Calculated properties

r2SCAN+rVV10 run on TaCo in Cmcm, no. 63 finished: DOS near EF (about ±0.2 eV) = 0.421 states/eV per atom, mean carrier speed at the Fermi energy = 2.985 10⁵ m/s
r2SCAN run on Pb3ZrTi2O9 in P4/mmm, no. 123, at 3 GPa finished: a-axis lattice constant = 4.013 angstrom, lattice parameter c = 11.92 angstrom, theoretical density = 8.240 g/cm3, average nearest-neighbor distance ⟨dNN⟩ = 2.126 angstrom, minimum first-shell coordination distance d_min of Zr = 2.006 angstrom, d_max from Zr to its first coordination shell = 2.120 angstrom
PBEsol run on In2Al2NAs3 in P3m1 finished: DOS near EF (about ±0.2 eV) = 0.083 states/eV per atom
r2SCAN+rVV10 run on SnPb3O6 in R3 finished: Hill shear modulus = 26.30 GPa, E_VRH = 67.77 GPa, C11 = 156.3 GPa, C12 = 77.38 GPa, C13 = 39.78 GPa